DFT results

Q: What does r2SCAN+rVV10 give for polar Pca2₁ Hf0.75Zr0.25O2 containing La on 12.5% of cation sites together with compensating O-site vacancies on 3.12% of O sites (mechanically free, single Hf21Zr7La4O62 SQS, monodomain, long axis as 1, polarization as 3, sign of P taken from the fluorite reference)?
A: The clamped-ion elastic constant C33 is 418 GPa.

Q: What does r2SCAN+rVV10 give for polar Pca2₁ Hf0.5Zr0.5O2 containing Sr on 3.12% of cation sites together with compensating O-site vacancies on 1.56% of O sites (single-domain (001) epitaxial film at -3% in-plane biaxial strain, single Zr16Hf15SrO63 SQS, 1 ∥ long axis, 3 ∥ polarization defined relative to the fluorite phase)?
A: The clamped-ion elastic constant C33 is 449 GPa.

Q: What does r2SCAN+rVV10 give for w-GaN:La with La at 33.3% of cation sites (film orientation (0001), -3% biaxial strain, single quasi-random Ga32La16N48 supercell, mono-domain)?
A: The clamped-ion elastic constant C33 is 316 GPa.

Q: What does r2SCAN+rVV10 give for wurtzite AlN with La on 33.3% of the cation sites ((0001) film at -3% biaxial strain, one quasi-random Al32La16N48 cell, single domain)?
A: The clamped-ion elastic constant C33 is 359 GPa.

Q: What does r2SCAN+rVV10 give for polar orthorhombic (Pca21) HfO2 with Si on 6.25% of the cation sites ((001) film at -3% biaxial strain, one quasi-random Hf30Si2O64 cell, single domain, axis 1 the long one and 3 along the polarization as counted from fluorite)?
A: The clamped-ion elastic constant C33 is 462 GPa.

Q: What does r2SCAN+rVV10 give for polar Pca2₁ ZrO2 containing Mg on 3.12% of cation sites together with compensating O-site vacancies on 1.56% of O sites (single-domain (001) epitaxial film at -3% in-plane biaxial strain, single Zr31MgO63 SQS, 1 ∥ long axis, 3 ∥ polarization defined relative to the fluorite phase)?
A: The clamped-ion elastic constant C33 is 440 GPa.

Task: estimate the r2SCAN+rVV10 result for polar orthorhombic (Pca21) HfO2 with In on 18.8% of the cation sites and compensating vacancies on 4.69% of the O sites (stress-free, one quasi-random Hf26In6O61 cell, single domain, axis 1 the long one and 3 along the polarization as counted from fluorite).
Answer: clamped-ion elastic constant C33 439 GPa

Task: estimate the r2SCAN+rVV10 result for polar orthorhombic (Pca21) ZrO2 with Al on 6.25% of the cation sites and compensating vacancies on 1.56% of the O sites (stress-free, one quasi-random Zr30Al2O63 cell, single domain, axis 1 the long one and 3 along the polarization as counted from fluorite).
Answer: clamped-ion elastic constant C33 437 GPa

Task: estimate the r2SCAN+rVV10 result for polar orthorhombic (Pca21) ZrO2 with Ti on 18.8% of the cation sites (mechanically free, single Zr26Ti6O64 SQS, monodomain, long axis as 1, polarization as 3, sign of P taken from the fluorite reference).
Answer: clamped-ion elastic constant C33 431 GPa

Task: estimate the r2SCAN+rVV10 result for polar orthorhombic (Pca21) HfO2 with Sr on 3.12% of the cation sites and compensating vacancies on 1.56% of the O sites ((001) film at -3% biaxial strain, one quasi-random Hf31SrO63 cell, single domain, axis 1 the long one and 3 along the polarization as counted from fluorite).
Answer: clamped-ion elastic constant C33 465 GPa

Task: estimate the r2SCAN+rVV10 result for polar Pca2₁ ZrO2 containing Y on 6.25% of cation sites together with compensating O-site vacancies on 1.56% of O sites (single-domain (001) epitaxial film at -3% in-plane biaxial strain, single Zr30Y2O63 SQS, 1 ∥ long axis, 3 ∥ polarization defined relative to the fluorite phase).
Answer: clamped-ion elastic constant C33 443 GPa

Task: estimate the r2SCAN+rVV10 result for polar Pca2₁ ZrO2 containing Sb on 12.5% of cation sites together with compensating O-site vacancies on 3.12% of O sites (mechanically free, single Zr28Sb4O62 SQS, monodomain, long axis as 1, polarization as 3, sign of P taken from the fluorite reference).
Answer: clamped-ion elastic constant C33 397 GPa

Q: What does r2SCAN+rVV10 give for polar Pca2₁ HfO2 containing Gd on 12.5% of cation sites together with compensating O-site vacancies on 3.12% of O sites (single-domain (111) epitaxial film at +2% in-plane biaxial strain, single Hf28Gd4O62 SQS, 1 ∥ long axis, 3 ∥ polarization defined relative to the fluorite phase)?
A: The clamped-ion elastic constant C33 is 416 GPa.

Q: What does r2SCAN+rVV10 give for Ca and Si co-doped wurtzite AlN (16.7% and 16.7% of cation sites, respectively) (film orientation (0001), -3% biaxial strain, single quasi-random Al32Ca8Si8N48 supercell, mono-domain)?
A: The clamped-ion elastic constant C33 is 478 GPa.

Task: estimate the r2SCAN+rVV10 result for polar orthorhombic (Pca21) Hf0.5Zr0.5O2 with Ti on 12.5% of the cation sites (mechanically free, single Hf14Zr14Ti4O64 SQS, monodomain, long axis as 1, polarization as 3, sign of P taken from the fluorite reference).
Answer: clamped-ion elastic constant C33 442 GPa

Task: estimate the r2SCAN+rVV10 result for polar orthorhombic (Pca21) ZrO2 with La on 12.5% of the cation sites and compensating vacancies on 3.12% of the O sites (stress-free, one quasi-random Zr28La4O62 cell, single domain, axis 1 the long one and 3 along the polarization as counted from fluorite) (remark: the polar phase is strongly distorted).
Answer: clamped-ion elastic constant C33 417 GPa